Calculated properties

1. reaction Al(CH3)2(Cp)* → Al(CH3)(Cp)* + CH3* on Al-terminated Ni2Al3(10-11): optB88-vdW//rev-vdW-DF2 (remark: this method puts whole depositions too far uphill; an adsorbate's ring lies on the surface, and has nearly left its metal) reaction energy (each species adsorbed separately) -0.11 eV
2. GaP (gallium phosphide), V_{Ga}–Si_{Ga}, lowest formation energy configuration for each q: HSE06 (remark: not checked against measurements) relaxation volume (charge -1, Fermi level at the valence band top) -15.3 Å³, relaxation volume (charge -1, Fermi level at the conduction band bottom) -12.1 Å³, slope of the formation energy with tensile biaxial strain in the (001) plane (charge -1, Fermi level at the valence band top, minimum over orientations) 82 meV/%, slope of the formation energy with tensile biaxial strain in the (001) plane (charge -1, Fermi level at the valence band top, maximum over orientations) 110 meV/%, slope of the formation energy with tensile strain under uniaxial stress along [110] (charge -1, Fermi level at the valence band top, minimum over orientations) 14 meV/%, slope of the formation energy with tensile strain under uniaxial stress along [110] (charge -1, Fermi level at the valence band top, maximum over orientations) 76 meV/%
3. H–Si(100)(2×1) with one Si–H bond per dimer atom, C atom (in C5H5; bonded to H and 2 C, and to Si of the surface) of the adsorbed product of the step Si-H* + CoCp2 → Si-C5H5* + CoH(C5H5), surface concentration Γ = 0.85 nm⁻²: PBEsol ΔSCF on r²SCAN+rVV10 geometries (remark: the product may have lower forms) core-level C 1s binding energy (from the vacuum level of the adsorbate-free surface, calibrated to one measured line) 289.13 eV
4. amorphous indium-zinc oxide (5:1 In:Zn), O atom (bonded to 4 In; 3.66 Å from the defect) at interstitial H (charge -1; as H on metal; nearest metals In at 1.8 Å, In at 2.2 Å, In at 2.8 Å, In at 3.0 Å and In at 3.3 Å): r2SCAN (remark: not checked against measurements; a learned potential made the glass; the structure isn't a minimum in HSE06; usually not the lowest form at this charge; without the cell's charged background, about 0.2 eV higher per unit of positive charge; with the core hole its sign may differ) initial-state O 1s binding-energy shift (relative to its element's mean in the defect-free film) 0.18 eV, initial-state O 1s binding-energy shift (relative to the same atom without the defect) 0.01 eV
5. Si vacancy near the HfO2/Si(001) interface, 1.6 Å into the Si from interface 2, the lower (001) face of Si against HfO2, at a site bonded to 4 Si: r2SCAN (remark: one site in one model; a nearby site is lower; a lower state of another sort isn't counted; the defect moves or rebonds away from this site; includes a wider rearrangement of the stack; not converged with the cell's size; a charge may be bound only by the small cell; the same calculation in HSE06 missed its lab check) effective correlation energy U (charge 0) -0.78 eV
6. beta-Ga2O3 (C2/m), Ca on Ga's site next to Zr on Ga's site, in its lowest form at each charge: HSE06 (remark: not checked against measurements) lowest principal value of the elastic dipole (positive if it expands the crystal) (charge 0) 21.3 eV, middle principal value of the elastic dipole (positive if it expands the crystal) (charge 0) 24.1 eV, highest principal value of the elastic dipole (positive if it expands the crystal) (charge 0) 26.4 eV
7. V,N-codoped monoclinic HfO2 (P21/c) with V on 12.5% of cation sites and N on 6.25% of anion sites, zero pressure, one Hf28V4O60N4 SQS: r²SCAN+rVV10 mean static permittivity (at fixed strain) 21.2, lowest principal static permittivity (at fixed strain) 18.4, middle principal static permittivity (at fixed strain) 20.9, highest principal static permittivity (at fixed strain) 24.2
8. α-cristobalite SiO2(101) surface with 4.9 single silanol groups per nm², band of the O-H stretch of OH bonded to Hf and Si (one mode per cell) at the reacting site before the step Hf-O-H* + Zr(NMe2)4 → Hf-O-Zr(NMe2)3* + HNMe2 (earlier: HfCl4 binds at O-H and loses Cl as HCl, then H2O replaces the grafted group's Cl with OH, releasing HCl (three times)), supercell cross-section 1.6 nm²: PBEsol mean length of the stretching bonds 0.982 Å
9. AlN (aluminum nitride), Ti_{Al}–Ga_{Al}, charge +1, atom: Ti with 4 N at 1.92 Å, part of the defect: r2SCAN Bader charge of Ti (ground state) 2.02 e
10. a free-standing (10-10) film of 6 cation layers cut from wurtzite (P63mc) AlN, 3×2 cell, bare, doped with 1 La for Al per 92 Å² cell, dopants in the outermost cation layer: one-shot HSE06 on r²SCAN+rVV10 orbitals and geometries (remark: the same calculation in r2SCAN+rVV10 missed its lab check) segregation energy from the film's middle (negative if favorable) -4.223 eV per La
11. reaction Cu(P(CH3)3)(acac)* → Cu(CH3C(O)CHC(CH2)O)(P(CH3)3)* + H* on Al/Cu-terminated η2-CuAl(001) (axes b < c < a), acac: acetylacetonate: rev-vdW-DF2 C-H distance in the transition state (breaking bond) 1.60 Å, magnitude of the transition state's imaginary frequency (rigid slab) 818 cm-1, net Bader charge on the adsorbate in the transition state -1.74 e, zero-point correction to the forward barrier -0.14 eV
12. zinc blende Si0.5Ge0.5, V_{Ge}–V_{Ge}, chemically ordered alloy, total spin moment of 0 μ_B in the 0 charge state and 1 μ_B in the -1 charge state: HSE06 (remark: the same atoms are lower as another defect; the spin is unsure; may be a broken-symmetry spin state) transition level above valence band (0/-1) 0.37 eV, transition level below conduction band (0/-1) 0.72 eV